{"compound": "the gas-phase dissociation SiF2Br → SiFBr + F", "method": "CCSD(T)//ωB97X-D3(BJ)", "remark": "not checked against measurements", "bond dissociation energy at 0 K [eV]": 4.60}
{"compound": "gas-phase dissociation MoCpCl(CO) → MoCp(CO) + Cl", "method": "ωB97M-V//ωB97X-D3(BJ)", "remark": "not checked against measurements; a ground state's spin is unsure", "bond dissociation energy at 0 K [eV]": 4.53}